Simulation summary

FePdTi₂ (P4/mmm) by r2SCAN (remark: doubtful: the run may have ended in a false, metastable or unconverged electronic or spin state) → average DOS within approximately ±0.2 eV of the Fermi level 1.052 states/eV per atom, Fermi velocity averaged over the Fermi surface 3.344 10⁵ m/s, largest on-site spin moment 0.031 Bohr magnetons
FeCo₃Si₂ (C2/m), pressurized to 5 GPa by HSE12s → average DOS within approximately ±0.2 eV of the Fermi level 0.092 states/eV per atom, spin polarisation in the vicinity of the Fermi level 97.14 %, largest on-site spin moment 3.430 Bohr magnetons